r2SCAN with HSE06 band edges gives Ge(111) contacted by LaC₂ (remark: this method failed its lab check) an electron barrier of 0.38 eV and a hole barrier of 0.28 eV.
r2SCAN+rVV10 predicts that an AlB2-type YSi₂(101̄1)/trigonal CaMg₂N₂(0001) junction (remark: this method failed a lab check: work of separation) has a work of separation of 0.89 J/m².
DFT-r2SCAN gives GaN with an amorphous Ge₀.₈Ba₀.₂O₁.₈ overlayer (remark: a learned potential made the glass) an insulator density of 4.186 g/cm³ and an insulator's optical permittivity of 2.776.
r2SCAN+rVV10 predicts that an orthorhombic Ru₅Si₃(110)/tetragonal InGaSb₂(100) [zincblende (110)] junction (remark: this method failed a lab check: work of separation) has a work of separation of 2.54 J/m².
r2SCAN+rVV10 gives a rhombohedral Ga₂O₃(011̄2)/trigonal BaSb₂O₆(101̄1) junction a work of separation of 1.52 J/m², a shortest distance across of 1.87 Å and an interface dipole of -0.10 eV.
r2SCAN+rVV10 gives Rh(111) on CaMoO4(001) (scheelite structure) (remark: this method failed a lab check: a work of adhesion's change between two substrates) a work of separation of 1.00 J/m², a work of adhesion (at most twice the metal's surface energy) of 1.00 J/m² and a contact angle of 129 degrees.
r2SCAN+rVV10 gives an antifluorite Rh₂P(110)/cubic MgAl₂O₄(110) junction a shortest distance across of 2.22 Å and an interface dipole of 0.53 eV.
r2SCAN+rVV10 with HSE06 band edges predicts that orthorhombic Zr₃AlN(001) on top of tetragonal SrHBr(001) (remark: this method failed a lab check: a barrier's change between two metals on one substrate) has an electron barrier of 0.69 eV and a hole barrier of 4.09 eV.
DFT-r2SCAN predicts that a largely disordered Ca₃Mo/amorphous HfO₂ gate stack, with 7 O/nm² at the interface (remark: a learned potential made the glass) has a work function of the parted electrode of 2.887 eV.
Experiment gives Al on SiC a Schottky barrier for electrons of 1.3 eV (300 K, n-type; average where reported values spread). r2SCAN+rVV10 with HSE06 band edges predicts that the SiC(101̄0) (4H structure)/Al(001) interface has an electron barrier of 1.58 eV.
r2SCAN+rVV10 predicts that the TaN-terminated TaN(112̄1) (ε-TaN structure)/Pt₃Sn(111) interface has a spacing of 2.21 Å.
dielectric-dependent PBE0 predicts that 4H-SiC with an amorphous Al₀.₈Ca₀.₂O₀.₈₅N₀.₃₇ overlayer (remark: a learned potential made the glass) has a computed insulator gap of 5.005 eV.
r2SCAN+rVV10 with HSE06 band edges gives hexagonal BN(0001) covered by tetragonal Ba₂PbO₄(001) a valence offset (film less substrate) of 1.67 eV and a conduction offset (film less substrate) of -1.43 eV.
r2SCAN+rVV10 predicts that the Ta-terminated TaN(101̄1) (tungsten carbide structure)/In(101) interface has a work of separation of 2.68 J/m², a work of adhesion (at most twice the metal's surface energy) of 1.03 J/m², a contact angle of 0 degrees and a spacing of 2.47 Å.
r2SCAN with HSE06 band edges gives a TaSi₃/amorphous ZrO₂ gate stack (remark: a learned potential made the glass; doubtful) a hole barrier of 3.903 eV.
DFT-r2SCAN predicts that a crystalline RuTi/amorphous Al₂O₃ gate stack, with 2 O/nm² at the interface (remark: a learned potential made the glass; this method failed its lab check) has an effective work function of 4.160 eV.
r2SCAN+rVV10 gives a cubic LaSe(100)/D022 NbGa₃(001) junction a work of separation of 1.70 J/m², a shortest distance across of 3.02 Å and a contact potential of -2.26 eV.
r2SCAN+rVV10 gives a rhombohedral NiS(112̄0)/rock-salt MgO(100) junction (remark: this method failed a lab check: work of separation) a work of separation of 0.48 J/m².
DFT-r2SCAN gives LuSi on Si(110), with segregated As an interface energy of 0.75 J/m².
r2SCAN+rVV10 gives a cubic ZrRh₃(110)/orthorhombic PtSi(101) junction a work of separation of 4.26 J/m², a shortest distance across of 2.22 Å and a contact potential of -0.61 eV.
r2SCAN+rVV10 gives P63/mmc Ti2AlN(10-10) on Pnma GeS(100) (remark: this method failed a lab check: work of separation) a work of separation of 1.21 J/m².
dielectric-dependent PBE0 gives GaN with an amorphous Nd₀.₇P₀.₃O₁.₈ overlayer (remark: a learned potential made the glass; 4f levels left out) a computed insulator gap of 6.358 eV.
r2SCAN+rVV10 gives a cubic ScPt₃(110)/β-W(110) junction a work of separation of 5.23 J/m², a shortest distance across of 2.57 Å and a contact potential of 0.06 eV.
DFT-HSE06 predicts that I-42d CuGaSe2(110) on F-43m AlP(110) has a valence offset (film less substrate) of 0.62 eV.